First-principles data

1. Pd_4 adsorbed on the (2×1) O/W(110) surface with 0.50 ML O in triply coordinated sites, lowest form found, unreacted with the surface: r2SCAN+rVV10 (remark: this method missed its lab check; a larger cell may hold a lower, longer shape; rests on an intact structure that is metastable against reacting with the surface) binding energy per atom relative to isolated adatoms (positive = bound) -0.27 eV, E_(N−1) + E_1 − E_N (adsorbed clusters and isolated adatom) -1.49 eV, binding energy per atom relative to free atoms (positive = bound) 3.95 eV, reaction energy for dissociation into adsorbed fragments of 2 and 2 atoms -1.36 eV